an adlayer of atomic C on Mo/Si-terminated tetragonal MoSi2(110), 1.25 nm² cell
functional: optB88-vdW//rev-vdW-DF2
remark: not checked against measurements; the surface itself rearranges; lies above a mixture of thinner and denser layers in rev-vdW-DF2; may be far too high, as forms that rebuild the surface were set aside
average formation energy per adsorbate at a coverage of 8.0 nm⁻², relative to gas-phase CH$_4$ and H$_2$: 2.41 eV

SiF adlayer on Si-terminated C54-TiSi$_2$(111), cell cross-section 1.36 nm^2
functional: rev-vdW-DF2
remark: not checked against measurements; the surface itself rearranges; at best metastable in rev-vdW-DF2; lies above a mixture of thinner and denser layers in rev-vdW-DF2; may be far too high, as forms that rebuild the surface were set aside
average formation energy per adsorbate at a coverage of 4.4 nm⁻², relative to gas-phase HF, SiH$_4$ and H$_2$: -1.42 eV

an adlayer of atomic N on Al/Ni-terminated NiAl(110), 0.94 nm² cell
functional: r2SCAN+rVV10//rev-vdW-DF2
remark: not checked against measurements; the surface itself rearranges; at best metastable in rev-vdW-DF2; may be far too high, as forms that rebuild the surface were set aside
average formation energy per adsorbate at a coverage of 14.9 nm⁻², relative to gas-phase N$_2$: -0.03 eV

atomic P adlayer on Si-terminated Mo$_3$Si(110), cell cross-section 1.35 nm^2
functional: optB88-vdW//rev-vdW-DF2
remark: not checked against measurements
average formation energy per adsorbate at a coverage of 0.7 nm⁻², relative to gas-phase PH$_3$ and H$_2$: -1.25 eV
average formation energy per adsorbate at a coverage of 3.0 nm⁻², relative to gas-phase PH$_3$ and H$_2$: -1.25 eV
average formation energy per adsorbate at a coverage of 5.9 nm⁻², relative to gas-phase PH$_3$ and H$_2$: -0.95 eV
average formation energy per adsorbate at a coverage of 8.9 nm⁻², relative to gas-phase PH$_3$ and H$_2$: -0.84 eV
average formation energy per adsorbate at a coverage of 10.3 nm⁻², relative to gas-phase PH$_3$ and H$_2$: -0.74 eV
average formation energy per adsorbate at a coverage of 11.8 nm⁻², relative to gas-phase PH$_3$ and H$_2$: -0.63 eV